DFT results

crystal, case, method, remark, molecular adsorption energy (negative if bound) [eV]
"methylated amorphous SiO2 (a model of SiOCH), with 2.8 Si-CH3 and 1.4 OH per nm²", "MoCl5 adsorbed, 1.45 nm² cell", HSE06-D3(BJ)//r2SCAN+rVV10, not checked against measurements; one patch of a glass that a learned potential made; the slab may have a lower form, -0.87